Calculated properties

r2SCAN run on Cu1 Pt2 (Pnma) finished: platinum 5d density of states at the Fermi energy per eV per platinum atom = 0.91, copper 3d density of states at the Fermi energy per eV per copper atom = 0.22
r2SCAN run on Ir1 Ti4 W1 (P-3m1) finished: N(E_F) including spin-orbit coupling = 1.11 per eV per atom, cohesive energy including spin-orbit coupling = 5.80 eV atom⁻¹
r2SCAN run on Co1 S6 Ti3 (P6_322) finished: computed VBM–CBM gap = 0.00 eV [measured: Co0.3333TiS2 (alloy): band gap 0 eV (a metal, no gap)]
r2SCAN run on Al12 Nb1 Zr3 (P4mm) finished: first-neighbor distance r(Nb–Al) = 2.80 angstrom, nearest-neighbour Al–Al distance = 2.81 angstrom, first-neighbor distance r(Zr–Al) = 2.81 angstrom
r2SCAN run on Co5 Li1 Se8 (F-43m) finished: average volume per atom = 18.0 Å³/atom
r²SCAN shifted to the HSE06 gap run on Al1 In2 N3 (Cmc2_1) finished: refractive index extrapolated to infinite wavelength = 2.35, electronic dielectric constant = 5.54, 589 nm refractive index = 2.67, birefringence in the long-wavelength limit = 0.008, optical birefringence at 589 nm = 0.016, direct absorption onset at α = 1 μm⁻¹ = 2.09 eV
r2SCAN run on Ni2 Y5 (C2/c) finished: maximum ρλ over the transport axes = 29.6 ×10⁻¹⁶ Ω m²
r2SCAN run on In1 Mg4 Pd1 (I4/mcm) finished: Mg-site V_zz = 1.71 ×10²¹ V/m², (V_xx − V_yy)/V_zz at the Mg site = 0.57, Mg quadrupolar coupling constant C_Q (absolute value) = 8.22 MHz, Mg NQR frequency ν_NQR (highest line) = 2.34 MHz, In-site V_zz = -5.54 ×10²¹ V/m², (V_xx − V_yy)/V_zz at the In site = 0.00